Computed values

MnFe2Pt8 (space group C2/m); MACE-MPA-0 (machine-learned potential) (remark: without LO-TO splitting); top zone-centre optical mode 213 cm⁻¹
CoNi2Zn (space group R-3m); MACE-MPA-0 (machine-learned potential) (remark: without LO-TO splitting); top zone-centre optical mode 265 cm⁻¹
Ca2NiC2 (space group P-3m1); PET-OMat-S (machine-learned potential) (remark: without LO-TO splitting); top zone-centre optical mode 1535 cm⁻¹
LaZn2GaAl (space group Imm2); PBEsol (remark: without LO-TO splitting); top zone-centre optical mode 269 cm⁻¹